{"formula": "the reaction PH* → H* + P* on Al/Rh-terminated RhAl(110)", "xc": "harmonic transition-state theory on RPBE//rev-vdW-DF2", "log10 of the forward rate constant in s⁻¹ (200 °C)": 10.6, "log10 of the forward rate constant in s⁻¹ (300 °C)": 11.1, "log10 of the forward rate constant in s⁻¹ (400 °C)": 11.5, "log10 of the backward rate constant in s⁻¹ (300 °C, per site at unit coverages)": 9.6}
{"formula": "TiSi₂(001) (Strukturbericht C54, clean surface)", "case": "O atom (bonded to H and C, and to Ti of the surface) of intact adsorbed acetic acid, surface coverage 0.64 nm⁻²", "xc": "RPBE ΔSCF on r2SCAN+rVV10 geometries", "remark": "not checked against measurements; the thin slab distorts; the surface is metastable, as it has a lower form", "core-level O 1s binding-energy shift (relative to O bonded to H and C in gaseous AcOH, after adding the adsorbate-free surface's work function) [eV]": -2.57}
{"formula": "alpha-Si3N4", "sg": "P31c", "case": "Zn on Si's site, on the 6c site with 4 N neighbours at a mean 1.73 Å", "xc": "DD-RSH-CAM", "emission width at 300 K (electron capture at charge -1) [eV]": 0.72}
{"formula": "amorphous HfO₂ surface with an OH density of 6.7 nm⁻²", "case": "reaction O-[C3H9Si]* + Hf(MeCp)2Me2 → O-Hf(MeCp)2Me* + [C3H9Si]Me (Hf(MeCp)2Me2 = dimethylbis(methylcyclopentadienyl)hafnium) at a full inhibitor layer of (dimethylamino)trimethylsilane (bound by SiMe3(NMe2) + H* → SiC3H9* + C2H7N; 2.5 per nm²), less one molecule per cell,, supercell area 1.19 nm², p_gas = 10 Pa", "xc": "transition-state theory on ωB97M-V//r2SCAN+rVV10", "remark": "not checked against measurements; a higher saddle may lie on the way; an unconfirmed saddle; one patch of a glass that a learned potential made; with estimated vibrations", "log10 of the net rate per site in s⁻¹, ignoring competing reactions (150 °C)": -29.3, "log10 of the net rate per site in s⁻¹, ignoring competing reactions (250 °C)": -24.2, "log10 of the net rate per site in s⁻¹, ignoring competing reactions (350 °C)": -20.8}
{"formula": "amorphous oxide with a metal composition of In:Ga:Zn = 10:1:1", "case": "In atom (bonded to 5 O; 3.63 Å from the defect) at an O vacancy (charge 0; the missing O was bonded to 3 In; nearest metals In at 1.8 Å, In at 2.3 Å, In at 2.3 Å, In at 3.1 Å and In at 3.6 Å)", "xc": "HSE06 on r2SCAN geometries", "remark": "such values missed their lab check, which had only other elements; a learned potential made the glass; it may ionize in a larger cell", "quadrupole coupling C_Q of ¹¹⁵In [MHz]": -132}
{"formula": "bare MgO(100)", "case": "O atom (bonded to C, and to Mg of the surface) of intact adsorbed HCOOH, coverage 0.71 per nm²", "xc": "PBEsol ΔSCF on r2SCAN+rVV10 geometries", "remark": "not checked against measurements; at best metastable, as a reacted form is lower", "core-level O 1s binding-energy shift (relative to O bonded to C in gaseous HCOOH) [eV]": -3.75}
{"formula": "Zintl phase NaTl", "case": "r²SCAN geometry", "xc": "PBEsol + Boltzmann transport with a constant mean free path", "remark": "the same calculation in r2SCAN missed its lab check; the lattice has imaginary phonons at 295 K in one or more functionals", "apparent carrier density from the size of the mean Hall coefficient at 295 K [×10²² cm⁻³]": 0.926, "Hall mobility at 295 K per nm of mean free path [cm²/(V s)]": 2.98}
{"formula": "gaseous HfF(OH)3", "case": "name: fluorotrihydroxohafnium", "xc": "binary-encounter-Bethe (BEB) theory on Hartree-Fock orbitals with an ωB97M-V threshold", "remark": "not checked against measurements; Hartree-Fock's electronic state may differ from DFT's", "electron-impact ionization rate coefficient (Maxwellian electrons, kT = 2 eV) [m³/s]": 6.8e-17, "electron-impact ionization rate coefficient (Maxwellian electrons, kT = 3 eV) [m³/s]": 8.2e-16, "electron-impact ionization rate coefficient (Maxwellian electrons, kT = 5 eV) [m³/s]": 7.4e-15, "electron-impact ionization rate coefficient (Maxwellian electrons, kT = 10 eV) [m³/s]": 4.9e-14}